{"formula": "CsSiS3", "sg": "P-1", "xc": "r2SCAN meta-GGA", "enthalpy of formation [eV atom⁻¹]": -1.03}
{"formula": "Pb2Ti3O8", "sg": "C2/m", "case": "+1.5% biaxial strain in the (010) plane", "xc": "DFT (PBEsol)", "total (electronic + ionic) dielectric constant": 69.0}